DFT results

DFT (r2SCAN) predicts that a sulfur–scandium defect pair (SC–ScSi) in 4H-silicon carbide (P63mc, #186) (4H polytype, charge +1, on the C site with 4 Si at 1.89 Å and the Si site with 4 C at 1.88 to 1.89 Å, atom: Sc with 4 C at 2.07 to 2.37 Å, 1 S at 2.46 Å and 3 Si at 2.68 Å, part of the defect) has a Sc Bader charge q (ground state) of 1.66 e. DFT (r2SCAN) gives Sc migration by the vacancy mechanism in Ag (Fm-3m) (on Ag's site, paired with a vacancy of Ag) a scandium Bader net charge in the minimum-energy state of 1.61 e, a Sc magnetic moment in the lowest-energy configuration of 0 μ_B, a ΔV_rel (ground state) of -2.3 Å3 and a shortest Sc-Ag distance in the lowest-energy state of 2.91 Å. DFT (r2SCAN) predicts that Sc migration by the vacancy mechanism in RuSi (Pm-3m) (on Si's site, paired with a vacancy of Si) has a Bader charge on Sc at the saddle point of 1.45 e, a transition-state scandium magnetic moment of 0 μ_B, a transition-state relaxation volume of 5.1 Å3 and a minimum Sc-Ru distance at the transition state of 2.39 Å. DFT (r2SCAN) predicts that Sc migration by the vacancy mechanism in TiAl3 (I4/mmm) (on Al's site, paired with a vacancy of Al) (remark: in the lowest pair an atom of Ti has filled the Al vacancy and left its own site empty) has a scandium Bader net charge in the minimum-energy state of 1.29 e, a Sc magnetic moment in the lowest-energy configuration of 0.11 μ_B, a ΔV_rel (ground state) of 4.7 Å3, a shortest Sc-Al distance in the lowest-energy state of 2.82 Å and a shortest Sc-Ti distance in the lowest-energy state of 2.83 Å. r²SCAN+rVV10 gives one Sc atom on a free-standing h-BN sheet, one layer thick, with a 21.8° grain boundary built from 5-7 dislocation cores with N-N bonds (as-landed position, atom supplied from below) a Bader charge on the Sc atom of 0.69 e, a Hirshfeld atomic spin moment, Sc of 0.98 μ_B, a total spin moment M_tot of 1 μ_B, a shortest Sc–N interatomic distance of 2.34 Å and a shortest Sc–B interatomic distance of 2.38 Å. DFT (r2SCAN) gives Sc migration by the vacancy mechanism in Ti3SiC2 (P63/mmc) (on Si's site, paired with a vacancy of Si) a scandium Bader net charge in the minimum-energy state of 0.88 e, a Sc magnetic moment in the lowest-energy configuration of 0.3 μ_B, a ΔV_rel (ground state) of 7.9 Å3, a shortest Sc-Ti distance in the lowest-energy state of 2.76 Å and a shortest Sc-Si distance in the lowest-energy state of 2.95 Å. DFT (r2SCAN) predicts that scandium diffusion via vacancies in Ru2Al3 (I4/mmm, #139) (substitutional on the Al site, paired with V_Al) has a scandium Bader net charge in the minimum-energy state of 1.46 e, a Sc magnetic moment in the lowest-energy configuration of 0 μ_B, a ΔV_rel (ground state) of -0.3 Å3, a shortest Sc-Ru distance in the lowest-energy state of 2.58 Å and a shortest Sc-Al distance in the lowest-energy state of 2.74 Å.